Simulation summary

[PET-OMAD-S (machine-learned potential)] ZrIn2Ga in P4/mmm, tetragonal: elastic constant C44 = 43.31 GPa, Poisson's ratio (Hill average) = 0.304, longitudinal speed of sound in a polycrystal = 4.251 km/s, transverse speed of sound in a polycrystal = 2.257 km/s, elastic Debye temperature = 276.5 K
[rev-vdW-DF2] CdSnSSe in P-6m2, hexagonal: elastic constant C44 = 8.13 GPa, Poisson's ratio (Hill average) = 0.386, longitudinal speed of sound in a polycrystal = 3.684 km/s, transverse speed of sound in a polycrystal = 1.590 km/s, elastic Debye temperature = 183.2 K
[GGA-PBEsol] LiCu2Si in Fm-3m, cubic: elastic constant C44 = 106.2 GPa, Poisson's ratio (Hill average) = 0.277, longitudinal speed of sound in a polycrystal = 5.853 km/s, transverse speed of sound in a polycrystal = 3.251 km/s, elastic Debye temperature = 477.6 K
[MACE-MPA-0 (machine-learned potential)] Sr2AgAl in P4/mmm: elastic constant C44 = 22.18 GPa, Poisson's ratio (Hill average) = 0.228, longitudinal speed of sound in a polycrystal = 3.481 km/s, transverse speed of sound in a polycrystal = 2.067 km/s, elastic Debye temperature = 217.3 K
[PET-MAD-S 1.6 (machine-learned potential)] Cs5AgBr4 in I4/mmm, tetragonal: elastic constant C44 = 2.89 GPa, Poisson's ratio (Hill average) = 0.280, longitudinal speed of sound in a polycrystal = 2.154 km/s, transverse speed of sound in a polycrystal = 1.191 km/s, elastic Debye temperature = 107.5 K
[PET-OMat-S (machine-learned potential)] Ti2ZnN in R-3m, rhombohedral: elastic constant C44 = 75.58 GPa, Poisson's ratio (Hill average) = 0.229, longitudinal speed of sound in a polycrystal = 6.499 km/s, transverse speed of sound in a polycrystal = 3.854 km/s, elastic Debye temperature = 538.0 K
[optPBE-vdW] MgPtIn in F-43m: elastic constant C44 = 19.60 GPa, Poisson's ratio (Hill average) = 0.383, longitudinal speed of sound in a polycrystal = 3.572 km/s, transverse speed of sound in a polycrystal = 1.556 km/s, elastic Debye temperature = 187.3 K
[PET-MAD-S 1.6 (machine-learned potential)] CaMgGa3 in I-4m2: elastic constant C44 = 36.43 GPa, Poisson's ratio (Hill average) = 0.228, longitudinal speed of sound in a polycrystal = 4.732 km/s, transverse speed of sound in a polycrystal = 2.808 km/s, elastic Debye temperature = 337.5 K
[PET-OMat-S (machine-learned potential)] Ga2Al3As4P in R3m, rhombohedral: elastic constant C44 = 36.33 GPa, Poisson's ratio (Hill average) = 0.245, Vickers hardness (empirical estimate) = 6.192 GPa, longitudinal speed of sound in a polycrystal = 5.530 km/s, transverse speed of sound in a polycrystal = 3.215 km/s, elastic Debye temperature = 373.1 K
[BEEF-vdW] NiIr7 in Fm-3m: elastic constant C44 = 226.5 GPa, largest spin moment on one atom = 0.957 μB, Poisson's ratio (Hill average) = 0.245, longitudinal speed of sound in a polycrystal = 5.229 km/s, transverse speed of sound in a polycrystal = 3.040 km/s, elastic Debye temperature = 413.4 K
[HISS+SOC] Li2TlSbO4 in I-42m, tetragonal: elastic constant C44 = -11.61 GPa
[SevenNet-l3i5 (machine-learned potential)] Mg2HgZn3S6 in P3m1, trigonal: elastic constant C44 = 17.50 GPa, Poisson's ratio (Hill average) = 0.344, longitudinal speed of sound in a polycrystal = 4.733 km/s, transverse speed of sound in a polycrystal = 2.309 km/s, elastic Debye temperature = 274.6 K
[GGA-PBEsol] Rh in Fm-3m: elastic constant C44 = 213.6 GPa, Poisson's ratio (Hill average) = 0.253, longitudinal speed of sound in a polycrystal = 6.481 km/s, transverse speed of sound in a polycrystal = 3.728 km/s, elastic Debye temperature = 517.8 K [experiment: C44 = 184 GPa (fcc, 300 K), Poisson's ratio = 0.26 (fcc), longitudinal speed of sound = 6.194 km/s (fcc), transverse speed of sound = 3465 m/s (polycrystal, 293 K), Debye temperature = 480 K (fcc)]
[PET-OMat-S (machine-learned potential)] NaCuS in P-6m2, hexagonal: elastic constant C44 = 13.96 GPa, Poisson's ratio (Hill average) = 0.281, longitudinal speed of sound in a polycrystal = 4.947 km/s, transverse speed of sound in a polycrystal = 2.729 km/s, elastic Debye temperature = 342.7 K
[PET-MAD-S 1.6 (machine-learned potential)] Hf3Pt2 in P-3m1, trigonal: elastic constant C44 = 15.21 GPa, Poisson's ratio (Hill average) = 0.433, longitudinal speed of sound in a polycrystal = 3.349 km/s, transverse speed of sound in a polycrystal = 1.149 km/s, elastic Debye temperature = 141.4 K
[PET-OMAD-S (machine-learned potential)] BeCdSn2As4 in I-4, tetragonal: elastic constant C44 = 36.13 GPa, Poisson's ratio (Hill average) = 0.293, longitudinal speed of sound in a polycrystal = 4.150 km/s, transverse speed of sound in a polycrystal = 2.245 km/s, elastic Debye temperature = 255.9 K
[HSE12] BaZnSi in P-6m2: elastic constant C44 = 28.62 GPa, Poisson's ratio (Hill average) = 0.199, longitudinal speed of sound in a polycrystal = 4.456 km/s, transverse speed of sound in a polycrystal = 2.731 km/s, elastic Debye temperature = 299.3 K
[SevenNet-0+D3(BJ) (machine-learned potential)] Ba3AlO4F in I4/mcm, tetragonal: elastic constant C44 = 33.94 GPa, Poisson's ratio (Hill average) = 0.319, longitudinal speed of sound in a polycrystal = 4.736 km/s, transverse speed of sound in a polycrystal = 2.444 km/s, elastic Debye temperature = 317.0 K
[PET-MAD-S 1.6 (machine-learned potential)] Mg2HfZrCu4 in P4/mmm, tetragonal: elastic constant C44 = 62.18 GPa, Poisson's ratio (Hill average) = 0.299, longitudinal speed of sound in a polycrystal = 4.613 km/s, transverse speed of sound in a polycrystal = 2.471 km/s, elastic Debye temperature = 326.9 K
[PET-MAD-S 1.6+D3(BJ) (machine-learned potential)] KGeSb in P3m1, trigonal: elastic constant C44 = 17.91 GPa, Poisson's ratio (Hill average) = 0.260, longitudinal speed of sound in a polycrystal = 3.558 km/s, transverse speed of sound in a polycrystal = 2.027 km/s, elastic Debye temperature = 213.6 K
[SevenNet-0 (machine-learned potential)] MoNiGe in P-6m2, hexagonal: elastic constant C44 = 55.65 GPa, Poisson's ratio (Hill average) = 0.391, longitudinal speed of sound in a polycrystal = 5.712 km/s, transverse speed of sound in a polycrystal = 2.414 km/s, elastic Debye temperature = 338.1 K
[PET-MAD-S 1.6 (machine-learned potential)] Al2TeSe4 in I4/m: elastic constant C44 = 19.66 GPa, Poisson's ratio (Hill average) = 0.152, longitudinal speed of sound in a polycrystal = 3.391 km/s, transverse speed of sound in a polycrystal = 2.171 km/s, elastic Debye temperature = 236.9 K
[MACE-MPA-0 (machine-learned potential)] Cd4S2SeTe in I-42m, tetragonal: elastic constant C44 = 20.52 GPa, Poisson's ratio (Hill average) = 0.352, longitudinal speed of sound in a polycrystal = 3.489 km/s, transverse speed of sound in a polycrystal = 1.668 km/s, elastic Debye temperature = 180.6 K
[SevenNet-0+D3(BJ) (machine-learned potential)] LiAl2NbO6 in R3, rhombohedral: elastic constant C44 = 70.13 GPa, Poisson's ratio (Hill average) = 0.289, longitudinal speed of sound in a polycrystal = 7.517 km/s, transverse speed of sound in a polycrystal = 4.096 km/s, elastic Debye temperature = 641.9 K